Simulation summary

crystal	system	method	remark	quadrupole coupling C_Q of ¹⁷O [MHz]
amorphous InGaZnO4 of low density (5.24 g/cm³)	O atom (bonded to 1 In and 2 Ga; 2.84 Å from the defect) at an O vacancy (charge 0; the missing O was bonded to 2 Ga and 2 Zn; nearest metals Ga at 1.5 Å, Ga at 1.6 Å, Zn at 2.5 Å, Zn at 3.3 Å and Zn at 3.6 Å)	LAK on r2SCAN geometries	such values missed their lab check; a learned potential made the glass	4.49